Computed values

tantalum tungsten nitride Ta5W5N12 [No. 150], [11-20]–[1-100] shear strain: +1.5%
functional: PBEsol
computed energy band gap: 0.00 eV

Sr2CoWS6 [Fm-3m], at 2 GPa
functional: LDA
magnetization M: 0.11 μB per atom

MgSnO2 [P4mm]
functional: HSE06@PBE
computed lowest direct band-gap energy E_dir: 2.785 eV

MgZn5O6 [P-3m1], -1% uniaxial strain along [11-20]
functional: PBE
mean transverse strain ε_trans: 0.311 %

ordered W0.5Mo0.5Se1.75Te0.25 [No. 156]
functional: GFN1-xTB (tight binding)
remark: doubtful: it relaxed to a cell whose proportions differ from the given one's by over 8%
directionally averaged hole effective mass (harmonic mean): 0.729 m_0
G_VRH: 34.01 GPa
polycrystalline Young's modulus (Hill): 84.24 GPa
C11: 156.1 GPa
C12: 18.70 GPa

BiPS4 [No. 82], constrained to the InPS4 lattice
functional: LDA
lowest zone-centre optic mode frequency (negative when imaginary): 23.64 1/cm

Sc5BN6 [No. 155]
functional: WC
average electron effective mass: 1.01 m_0

LiLa2RuO6 [P21/c], -0.75% uniaxial strain along [010]
functional: PBE
remark: not the ground state
magnetization M: 0.30 μB per atom

GaAlP2 [Pmn21], +1.5% biaxial strain in the (001) plane
functional: PBE
energy relative to the unstrained structure: 3.637 meV/atom
average in-plane stress (tensile positive): 1.852 GPa

Cu-Co-Pt-Ni compound CuCoPtNi [No. 47]
functional: LDA
longest Ni–neighbour distance in the first coordination sphere: 2.548 Å

Ta2SeS [P-6m2]
functional: r²SCAN+D3(BJ)-ATM
formation energy: -0.63 eV per atom

Ca3AsPO8 [No. 160], under uniaxial strain of +2% in the [11-20] direction
functional: PBEsol
c: 18.63 Å
crystallographic density Dx: 3.743 g/cm³
average nearest-neighbor distance: 1.774 Å
minimum distance from O to its nearest neighbors: 1.540 Å
longest O–neighbour distance in the first coordination sphere: 1.708 Å
mean transverse strain ε_trans: -0.525 %

Ba2ZrNbO6 [P4/mmm]
functional: PBE
atomic volume: 14.6 Å^3/atom

ZrGeO4 [No. 113]
functional: SevenNet-l3i5 (machine-learned potential)
C44: 94.30 GPa
νH: 0.289
isotropic aggregate VP: 7.656 km s⁻¹
polycrystalline shear wave velocity: 4.173 km s⁻¹
Debye temperature ΘD from the average sound velocity: 613.8 K

SbAuS3 [No. 161], at p = 0.5 GPa
functional: LDA
atomic volume: 21.9 Å^3/atom

Er2CH2 [No. 119]
functional: PET-OMat-S (machine-learned potential)
lowest zone-centre optic mode frequency (negative when imaginary): 101.6 1/cm